adsorbate-free Co(0001), C atom (bonded to H, C and S, and to Co of the surface; one of 2 alike) of intact adsorbed thiophene, at a coverage of 1.19/nm² by r2SCAN ΔSCF on r2SCAN+rVV10 geometries (remark: not checked against measurements; at best metastable, as a reacted form is lower) -> core-level C 1s binding-energy shift (relative to C bonded to H, C and S in gaseous thiophene, after adding the adsorbate-free surface's work function) -1.24 eV, initial-state part of the C 1s shift (relative to C bonded to H, C and S in gaseous thiophene, after adding the adsorbate-free surface's work function) 1.80 eV, final-state (screening) part of the C 1s shift (relative to C bonded to H, C and S in gaseous thiophene, after adding the adsorbate-free surface's work function) -3.04 eV
h-BN, hydrogen–nitrogen defect pair (H_{i}–N_{B}), at the measured lattice, charge -2, spin 1/2, about C1 symmetry, nucleus: N with 1 N at 1.35 Å and 2 B at 1.44 to 1.51 Å, 1.35 Å from the atom with the most spin by r2SCAN on HSE06 geometries -> ¹⁴N NQCC 3.67 MHz, ∫(ρ↑ − ρ↓) dV over the atom's Voronoi cell 0.349 electrons
HCO adsorbed on Ru(0001) precovered with 3.1 Me-amd per nm², 1.59 nm² cell, Me-amd: N,N'-dimethylacetamidinate by optB88-vdW//rev-vdW-DF2 (remark: the same calculation in rev-vdW-DF2 missed its lab check on clean surfaces; an adsorbed state may be short-lived; the clean surface's cell may differ in width) -> change in adsorbate binding energy from the clean surface (positive = weakened, negative = strengthened) 0.23 eV
AsGa [F-43m], Ge_Ga at the Ga core of the perfect 60° dislocation, Burgers vector 1/2⟨110⟩, line along ⟨110⟩, glide plane (111), core structure: glide set, with a 5/7 ring and a single period, one defect per 16.0 Å of line by HSE06 on r2SCAN geometries (remark: not checked against measurements; includes the potential of a charged line, which depends on the cell) -> (+1/-1) transition level above the bulk valence band maximum for the defect at the dislocation core 0.51 eV
zinc-blende ZnS [F-43m], vacancy of S next to a vacancy of Zn, in its lowest form at each charge by HSE06 (remark: not checked against measurements) -> minimum principal component of the elastic dipole tensor for q = 0 (positive = expansive) 0.4 eV, middle principal value of the elastic dipole tensor Pij at q = 0 (positive = expands the crystal) 3.1 eV, largest principal value of the elastic dipole tensor in charge state 0 (positive for lattice expansion) 3.1 eV
Ga2O3 in non-crystalline form, one Kr atom, at one cell's bottleneck, in a ring of 5 Ga and 5 O atoms, centred 1.58 Å from the nearest atom of the undisturbed glass, closest contact Kr to Ga 2.58 Å by rev-vdW-DF2 on r2SCAN+rVV10 geometries (remark: not checked against measurements; a learned potential made the glass; bonds of the glass change; a lower path may be missing) -> activation energy for permeation, from the gas phase to the top of the easiest path through the glass 4.44 eV, diffusion activation energy ED (maximum along the most favourable pathway through the glass, measured from the most stable site) 2.52 eV
Sr/Nb co-doped tetragonal HfO2 (P42/nmc) with 3.12% Sr and 6.25% Nb on the cation sites, zero pressure, one Hf29Nb2SrO64 SQS by r2SCAN+rVV10 (remark: the tetragonal cell is distorted, and is tetragonal only on average) -> effective coordination number around Nb 5.4, average bond length of Nb 1.969 Å, effective coordination number around Hf 6.8, average bond length of Hf 2.139 Å, effective coordination number around Sr 7.9, average bond length of Sr 2.429 Å
germanium at the coincidence-lattice interface of rhodium (111) with the oxygen-terminated (0001) face of α-quartz SiO2, on the highest-compression Rh site, 1 solute per 0.81 nm², 13:4 surface-cell ratio, 13.9° in-plane rotation, SiO2 under -1.5% and -1.5% strain by r²SCAN (remark: not checked against measurements; an idealized interface, with no sites tried inside the SiO2; may depend strongly on the coverage) -> segregation energy relative to a substitutional site in bulk Rh (negative = favorable segregation) -0.35 eV